Computed values

Sn₂SbTe in R3̄m, No. 166 by r2SCAN+rVV10 -> spectral width of the indefinite-permittivity range 0.00 eV, interband ε_2 averaged over 800–2500 nm 34
RbFeCl₄ (rubidium tetrachloroferrate(III)) in Pnma, No. 62 by r2SCAN+U+rVV10 -> linear pressure coefficient of E_g -70.6 meV/GPa, calculated band-gap deformation potential dE_g/d ln V 0.97 eV, calculated V(∂E_g^dir/∂V) 0.96 eV, logarithmic volume derivative of the magnetic moment 0.04, modulus of hydrostatic compression 13.7 GPa
Au₃V₁₂Ge in Pmmm, No. 47 by r²SCAN -> ρ × λ (worst axis) 37.6 ×10⁻¹⁶ Ω m²
NbLa₃O₇ in C222₁, No. 20 by r2SCAN with spin–orbit coupling -> spin-orbit-induced spin splitting in the valence band 3 meV, conduction-band spin splitting Δ_c 0.00 meV, spin-splitting strength α in the conduction band 0.10 eV Å